{"formula": "Sr4As2BrI", "sg": "R-3m", "xc": "GGA-PBEsol", "orientationally averaged effective hole mass (harmonic average) [m_e]": 0.557, "G_VRH [GPa]": 18.35, "Young's modulus E in the Hill approximation [GPa]": 45.71, "elastic constant C11 [GPa]": 60.66, "elastic constant C12 [GPa]": 18.01}
{"formula": "CaHg3F8", "sg": "Pm-3m", "xc": "PET-MAD-S 1.6 (machine-learned potential)", "E_form [eV/atom]": -2.29}
{"formula": "monoclinic Ga3PAsSb", "sg": "No. 8", "xc": "SevenNet-0 (machine-learned potential)", "remark": "without LO-TO splitting", "maximum zone-center phonon frequency (no LO-TO splitting) [cm-1]": 321}
{"formula": "rhombohedral InZn3ScO6", "sg": "No. 160", "xc": "r²SCAN", "orientationally averaged effective hole mass (harmonic average) [m_e]": 1.282}
{"formula": "monoclinic CGe2Pb2Si3", "sg": "No. 5", "xc": "r²SCAN", "ρ_calc [g cm⁻³]": 6.215, "mean NN distance [Å]": 2.210, "lattice constant a [Å]": 12.22, "length of lattice vector b [Å]": 5.651, "c lattice constant [Å]": 5.652, "conventional-cell β [deg]": 116.1}
{"formula": "Cd3Mg3S5Te", "sg": "P3m1", "xc": "rev-vdW-DF2", "V/N [Å3/atom]": 25.5}
{"formula": "tetragonal MgCs2GeTe4", "sg": "No. 121", "xc": "GGA-PBEsol", "Debye temperature Θ_D from the average sound velocity [K]": 128.6}
{"formula": "monoclinic PtSrP2", "sg": "No. 10", "xc": "GGA-PBEsol", "lowest zone-centre optic mode frequency (negative when imaginary) [cm-1]": 93.16}
{"formula": "trigonal In6N5As", "sg": "No. 157", "xc": "PET-OMat-S (machine-learned potential)", "G_VRH [GPa]": 45.08, "Young's modulus E in the Hill approximation [GPa]": 117.7, "elastic constant C11 [GPa]": 166.7, "elastic constant C12 [GPa]": 73.51, "elastic constant C13 [GPa]": 61.55, "elastic constant C33 [GPa]": 183.9}
{"formula": "tetragonal SnPb2GeP4", "sg": "No. 82", "xc": "mBEEF", "remark": "doubtful: it relaxed to a cell whose proportions differ from the given one's by over 8%", "V/N [Å3/atom]": 26.7}
{"formula": "Fe2GaV", "sg": "Fm-3m", "case": "-1.5% biaxial strain in the (001) plane", "xc": "PET-MAD-S 1.6 (machine-learned potential)", "V/N [Å3/atom]": 11.1}
{"formula": "tetragonal GaZr2Sb3", "sg": "No. 115", "case": "+1.2% shear strain between [100] and [001]", "xc": "GGA-PBEsol", "remark": "without LO-TO splitting", "maximum zone-center phonon frequency (no LO-TO splitting) [cm-1]": 206}
{"formula": "B3 BeSe", "case": "+1% biaxial strain in the (001) plane", "xc": "HSE06+BSE", "RI at 589 nm (incl. excitons)": 2.636}
{"formula": "monoclinic AgYCaSrSe4", "sg": "No. 10", "case": "-0.8% biaxial strain in the (001) plane", "xc": "r²SCAN", "lowest zone-centre optic mode frequency (negative when imaginary) [cm-1]": 16.03, "mean electronic dielectric constant ε_∞": 6.130, "zero-frequency electronic refractive index (directional average)": 2.476}
{"formula": "Ti2MnFeRu4", "sg": "I4/mmm", "xc": "GGA-PBEsol", "V/N [Å3/atom]": 13.4}
{"formula": "rhombohedral Al3CuTi2", "sg": "No. 166", "case": "+0.75% biaxial strain in the (11-20) plane", "xc": "EAM (force field)", "remark": "doubtful: it relaxed to a cell whose proportions differ from the given one's by over 8%", "lowest zone-centre optic mode frequency (negative when imaginary) [cm-1]": -49.50}
{"formula": "tetragonal Zr2As", "sg": "No. 139", "case": "-1% uniaxial strain along [001]", "xc": "LAK", "density of states N(E) averaged over approximately E_F ± 0.2 eV [states/eV per atom]": 0.578}
{"formula": "MgYScHfO6", "sg": "R3", "xc": "r²SCAN+rVV10", "calculated E_gap [eV]": 5.11}
{"formula": "Ag4Cd2InGa", "sg": "Cmmm", "xc": "PET-OMat-S (machine-learned potential)", "lowest zone-centre optic mode frequency (negative when imaginary) [cm-1]": 38.14}
{"formula": "rhombohedral AlInN2", "sg": "No. 166", "case": "at 2.5 GPa", "xc": "DD-PBE0", "calculated lowest direct band-gap energy E_dir [eV]": 3.479, "experiment": "Al0.5In0.5N (alloy, wurtzite, P63mc): optical gap = 2.56 eV (film, sputtered on sapphire, degenerate n-type 10^20-10^21 cm-3, Burstein-Moss shifted)"}
{"formula": "rhombohedral RbO3Br", "sg": "No. 160", "xc": "GGA-PBEsol", "E_form [eV/atom]": -0.77, "experiment": "formation enthalpy = -367.27 kJ/mol, or -0.7613 eV/atom (298 K)"}
{"formula": "tetragonal Ni2LuSi2", "sg": "No. 139", "case": "-2% uniaxial strain along [100]", "xc": "PET-OMat-S (machine-learned potential)", "lowest zone-centre optic mode frequency (negative when imaginary) [cm-1]": 136.9}
{"formula": "rhombohedral Mo4V", "sg": "No. 166", "xc": "HISS", "calculated E_gap [eV]": 0.00}
{"formula": "trigonal AgYSe2", "sg": "No. 156", "xc": "r²SCAN", "effective mass of electrons [m_e]": 0.86}
{"formula": "SrAu2ZnAl2", "sg": "C2/m", "xc": "r²SCAN", "density of states N(E) averaged over approximately E_F ± 0.4 eV [states/eV per atom]": 0.297, "highest zone-center phonon frequency of the computed cell [cm-1]": 306.7}
{"formula": "K2NiF4-type Ca2SiO4", "case": "+1.6% uniaxial strain along [110]", "xc": "PBEsol+D3(BJ)", "mean electronic dielectric constant ε_∞": 3.796, "zero-frequency electronic refractive index (directional average)": 1.948, "experiment": "unstrained Ca2SiO4 (larnite): refractive index = 1.715 (at 589 nm, single tabulated value)"}
{"formula": "trigonal SnCSi", "sg": "No. 156", "xc": "HSE", "remark": "doubtful: the cell is unstable against strain in DFT", "elastic constant C11 [GPa]": 175.6, "elastic constant C12 [GPa]": 68.03, "elastic constant C13 [GPa]": 8.02, "elastic constant C33 [GPa]": 49.40, "elastic constant C44 [GPa]": -21.38}
{"formula": "orthorhombic SiC", "sg": "No. 24", "xc": "PET-OMAD-S (machine-learned potential)", "Debye temperature Θ_D from the average sound velocity [K]": 948.5, "experiment": "SiC (3C, F-43m): Debye temperature = 1200 K"}
{"formula": "orthorhombic HgSe", "sg": "No. 36", "xc": "r²SCAN", "highest zone-center phonon frequency of the computed cell [cm-1]": 174.5}
{"formula": "MgBeZn2Te4", "sg": "R3m", "case": "-2.4% biaxial strain in the (10-10) plane, other dimensions held", "xc": "HSE", "mean NN distance [Å]": 2.551, "minimum distance from Te to its nearest neighbors [Å]": 2.394, "maximum first-shell Te–neighbour separation r_max [Å]": 2.741}
{"formula": "tetragonal FeCrSe2", "sg": "No. 115", "xc": "rVV10", "remark": "not the ground state", "net spin moment [μ_B/atom]": 0.66}
{"formula": "monoclinic Sn2O3", "sg": "No. 14", "case": "-0.75% biaxial strain in the (001) plane", "xc": "GGA-PBEsol", "remark": "without LO-TO splitting", "maximum zone-center phonon frequency (no LO-TO splitting) [cm-1]": 631}